Computed values

Compound; Space group; System; Theory; Remark; Result
GaAu2PdSc4; R-3m, No. 166; zinc dopant on a gallium site (Zn_Ga), 1/4 substitution; DFT-HSE06; -; DOS near EF (about ±0.4 eV) 0.490 states/eV per atom
AlYC(110) slab; Cmcm, No. 63; 13.0 Å thick film; DFT-PBEsol; -; workfunction 3.3 eV
CdPb2Se2Te(010) slab; Immm, No. 71; 12.1 Å thick film; DFT-r2SCAN; -; E_surf 0.2 J m-2
Co4IrRu2Ti; C2/m, No. 12; neutral titanium vacancy (V_Ti), calculated in a cell of 32 atoms; DFT-r2SCAN; doubtful: the cells may be in different spin or electronic states, so their differences needn't come from the stated change; net magnetic moment of the simulation cell (spin only) 30.61 Bohr magnetons
Zr5Sc3N8; R-3m, No. 166; arsenic dopant on a nitrogen site (As_N) (next to 3 Sc and 3 Zr), 1/16 substitution; DFT-r2SCAN; -; DOS near EF (about ±0.4 eV) 0.269 states/eV per atom
CuYSi; P63/mmc, No. 194; neutral yttrium self-interstitial (Y_i), 24-atom supercell, elemental reference states; DFT-r2SCAN; -; defect formation energy 3.5 eV
clinopyroxene FeLiSi2O6(110) slab; C2/c, No. 15; 12.6 Å thick film; rigid-ion Morse (force field); not the ground state; E_surf 2.0 J m-2
HfTi2Te6; -; V substituting for Ti in a sheet, 1 in 8; DFT-PBEsol; doubtful: the moment doesn't fit the electron count, so bands are partly filled on this k-mesh; "net magnetic moment of the simulation cell (spin only) 1.991 Bohr magnetons; largest atomic spin magnetic moment 1.627 Bohr magnetons"